* the aqueous cleavage of the Si-O bond of SiF3-OSiH3 (a cluster model of SiO2) by H3PO4, no further explicit waters, etchant at 1 mol/L, associative path: LC-ωPBE-D3(BJ)/SMD//B3LYP-D4 (remark: this method missed its lab check; in ωB97M-V/SMD it lies below a neighboring minimum, so is no barrier from that side) Gibbs energy of the second transition state relative to the separated reactants (H transfer, 25 °C) 40.7 kJ/mol
* α-Al2O3 in R-3c, Nb on Al's site, charge 0, spin 1, about C3 symmetry, nucleus: Al with 6 O at 1.84 to 1.98 Å, 3.57 Å from the atom with the most spin, mean of 3 alike: r2SCAN on HSE06 geometries (remark: the sign means little, as η is near 1) quadrupole coupling eQVzz/h of ²⁷Al 2.28 MHz
* rutile TiO2, Ti vacancy defect (VTi), spin magnetic moments of 0 and 1 μB in charge states -2 and -3, respectively, metastable in charge state -3: hybrid DFT (HSE06) (remark: one charge is never the lowest (negative U); an unsure charge correction; depends on the cell's size; the host also self-traps holes; from an extrapolated curve; such barriers missed their lab check, and real ones can be far lower) Marcus capture barrier (hole capture at charge -3) 1.40 eV
* reaction SiHCl3* → SiHCl2* + Cl* on Si-terminated MnP-type RhSi(011) (axes b < a < c) precovered with 7.6 Cl per nm², lateral cell area: 1.58 nm²: harmonic transition-state theory on rev-vdW-DF2 (remark: this method missed its lab check on clean surfaces' barriers; the layer rearranges into a higher form than its reference, and a lower one may exist; may be too fast, as any rise to the separated fragments isn't counted) log10 of the forward rate constant in s⁻¹ (200 °C) -9.3, log10 of the forward rate constant in s⁻¹ (300 °C) -5.6, log10 of the forward rate constant in s⁻¹ (400 °C) -3.1, log10 of the reaction probability per collision from the gas (300 °C, if the layer doesn't block it) -19.1
* Si impurity at the Sigma 3 (111) symmetric tilt boundary about [1-10] in bcc Ta, one segregated atom for every 0.76 nm² of boundary: DFT (r2SCAN) (remark: only its sign was checked against measurements; the host has moments that may be an artifact) Rice-Wang change in the work of separation per solute atom (negative if embrittling) (solute left where the cleavage finds it) 0.27 eV, change in the work of separation per area (solute left where the cleavage finds it) 0.06 J/m²
* amorphous phosphosilicate with a 1:8 phosphorus-to-silicon atom ratio (represented by Si32P4O74), reaction P-O + HBr → P-Br + H-O of one molecule with one P-O bond, at a representative 1.56 Å P–O bond, attacked P coordinated by 4 O, leaving O by 1 P and 1 Si, P–O–Si angle 127°: PBE0-D3(BJ) on r2SCAN+rVV10 geometries (remark: barely checked against measurements; the glass is a bond-switching model; other bonds change too; probably about 0.2 eV too low, to judge by coupled cluster on molecules; the highest of 2 saddles; a higher saddle may lie on the way) transition-state energy (relative to the free gas and the empty glass) 2.36 eV, activation barrier (from the molecule's lowest state beside the bond) 2.59 eV
* product complex for the gas-phase ligand-exchange reaction YCl3 + SiH2I2 → YCl2I + SiH2ClI, calculated as a singlet: PBE0-D3(BJ)//ωB97X-D3(BJ) (remark: not checked against measurements) enthalpy at 298 K relative to the separated reactants -71.2 kJ/mol
* interstitial oxygen near the interface between amorphous HfO2 and the underlying amorphous InGaZn4O7, distance to interface 2 = 4.0 Å, in a-InGaZn4O7, CN(O) = 1 at q = +2, CN(Zn) = 4 at q = -2, EF - E_VBM(a-InGaZn4O7) = 0, μ referenced to O2 molecules: hybrid DFT (HSE06) (remark: one site in one model; not converged with the cell's size; not checked against measurements) formation energy (charge +2) -1.28 eV, formation energy (charge +1) -0.18 eV
* clean Si(111) 2×2 surface with Si adatoms, reaction GeH3Cl(g) → GeH3* + Cl* (dissociative adsorption; GeH3 goes to the Si rest atom and Cl to the Si adatom) at an adatom and the nearest rest atom (bare Si and bare Si), lateral cell area of 1.54 nm²: transition-state theory on rev-vdW-DF2//r2SCAN+rVV10 (remark: r2SCAN+rVV10 missed its lab check on barriers) log10 of the rate constant of crossing the barrier in s⁻¹ (from the adsorbed state, 800 °C) 10.6
* gaseous AlH(NHMe), name: hydrido(methylamido)aluminium: binary-encounter-Bethe (BEB) theory on G0W0 levels//ωB97X-D3(BJ) (remark: not checked against measurements) electron-impact ionization rate coefficient (Maxwellian electrons, kT = 2 eV) 6.1e-16 m³/s, electron-impact ionization rate coefficient (Maxwellian electrons, kT = 3 eV) 3.7e-15 m³/s, electron-impact ionization rate coefficient (Maxwellian electrons, kT = 5 eV) 1.9e-14 m³/s, electron-impact ionization rate coefficient (Maxwellian electrons, kT = 10 eV) 8.1e-14 m³/s
* monoclinic ZrO2 in P2_1/c, As substitutional on O (AsO), O site with 3 Zr ligands, mean bond length 2.09 Å, net spin moment 1 μB when the charge is +2 and 0 μB when it is +1: hybrid DFT (HSE06) (remark: it has rearranged away from the named sites; one charge is never the lowest (negative U); such energies were too low in their lab check) vertical emission energy if radiative (electron capture at charge +2) 1.63 eV, vertical photoionization energy (electron release from charge +1) 3.58 eV
* SiO2 on the polar faces of GaN, Ga atom (bonded to 2 O at 1.83 to 2.06 Å and 2 N at 1.90 Å; 2.0 Å from the defect's centre; 0.8 Å into the GaN from the interface at the Ga face (0001) of GaN) at an N vacancy (charge +3; 1.3 Å into the GaN from the interface at the Ga face (0001) of GaN) in a stack: r2SCAN ΔSCF on HSE06 geometries (remark: atoms' shifts narrowly missed their lab check; one small model of the interface; includes a wider rearrangement of the stack; atoms move off their sites; not converged with the cell's size) core-level Ga 2p binding-energy shift (relative to the same atom without the defect) 2.07 eV